Calculations on gaseous AlBr3(thf) (thf: tetrahydrofuran) with PBE0-D3(BJ) yield a shortest Al-Br distance (centre to ligand) of 2.267 Å, a longest Al-Br distance (centre to ligand) of 2.282 Å, a Al-O distance (centre to ligand) of 1.889 Å, an intrinsic atomic orbital charge on the central Al of 0.82 e and a Bader charge on the central Al of 2.39 e.
With B2GP-PLYP-D3(BJ)//ωB97X-D3(BJ), we obtain for the electron-attachment-induced cleavage of vapor-phase IrH2Cl2 into neutral IrHCl2 and the atomic hydrogen anion (remark: not checked against measurements) a thermochemical threshold energy at 0 K of 2.21 eV.
Calculations on a C atom (bonded to 1 H at 1.08 Å and 3 Si at 1.86 to 1.87 Å; bonded to the added H; 0.8 Å into the 4H-SiC from the interface at the C face (000-1) of 4H-SiC) at interstitial H (charge 0; spin moment 1 μB; 0.3 Å into the amorphous SiO2 from the interface at the C face (000-1) of 4H-SiC) in a stack of SiO$_{2}$ on the {0001} faces of 4H-SiC with HSE06 ΔSCF (remark: atoms' shifts narrowly missed their lab check; one small model of the interface; the mean of any spin-split line) yield a core-level C 1s binding-energy shift (relative to the mean line inside the 4H-SiC without the defect) of 0.02 eV.
With r2SCAN ΔSCF on r2SCAN+rVV10 geometries, we obtain for a Cl atom (in Cl3W; bonded to W) of the adsorbed product of the step WCl4* → WCl3* + Cl* (earlier: WCl5 dissociates at its bond to Cl) on clean Ru(0001) (0.99 nm⁻² coverage) (remark: its lab check passed, but had no case like this; the product may have lower forms) a core-level Cl 2p3/2 binding energy (from the Fermi level, calibrated to one measured line) of 197.89 eV.